First-principles data

r²SCAN+rVV10 run on Ag2CaBaAs2 (01-12) (No. 164), Ag-terminated, with As beneath, from the bulk band edges finished: valence band maximum below the vacuum level = 2.90 eV
hybrid DFT (HSE06) run on cubic Sn2K2O3 (1 1 0), terminated by a half-occupied layer of K2Sn2, with O beneath, from the bulk band edges finished: valence band maximum below the vacuum level = 2.07 eV
r²SCAN+rVV10 run on Ga2Cu2Te3S (2 0 -1) (No. 5), Te-terminated, with Ga beneath, from the bulk band edges finished: valence band maximum below the vacuum level = 4.83 eV
hybrid DFT (HSE06) run on Ta2NiBa3O9 (01-12) (No. 164), terminated by a half-occupied layer of O, with Ba beneath, from the bulk band edges finished: valence band maximum below the vacuum level = 6.43 eV